Calculated properties

* Cu3Zn2 [C2/m]: r2SCAN meta-GGA main component V_zz of the EFG tensor at Zn -0.82 ×10²¹ V/m², asymmetry parameter η of the Zn EFG tensor 1, absolute value of the nuclear quadrupole coupling constant of zinc 2.43 MHz, position of the highest-frequency peak in the zinc NQR spectrum 0.642 MHz
* Ag2EuIn4Na [Amm2]: r2SCAN meta-GGA main component V_zz of the EFG tensor at Na 0.37 ×10²¹ V/m², asymmetry parameter η of the Na EFG tensor 0.48, absolute value of the nuclear quadrupole coupling constant of sodium 0.928 MHz, position of the highest-frequency peak in the sodium NQR spectrum 0.481 MHz, main component V_zz of the EFG tensor at Eu 7.12 ×10²¹ V/m², asymmetry parameter η of the Eu EFG tensor 0.14
* La2NNi [Cmcm]: r2SCAN meta-GGA main component V_zz of the EFG tensor at Ni 3.75 ×10²¹ V/m², asymmetry parameter η of the Ni EFG tensor 0.53, absolute value of the nuclear quadrupole coupling constant of nickel 14.7 MHz, position of the highest-frequency peak in the nickel NQR spectrum 7.67 MHz, main component V_zz of the EFG tensor at N -0.99 ×10²¹ V/m², asymmetry parameter η of the N EFG tensor 0.11
* rhombohedral germanium(II) telluride: r2SCAN+rVV10 main component V_zz of the EFG tensor at Ge -1.64 ×10²¹ V/m², asymmetry parameter η of the Ge EFG tensor 0.00, absolute value of the nuclear quadrupole coupling constant of germanium 7.75 MHz, position of the highest-frequency peak in the germanium NQR spectrum 1.29 MHz, main component V_zz of the EFG tensor at Te -5.28 ×10²¹ V/m², asymmetry parameter η of the Te EFG tensor 0.00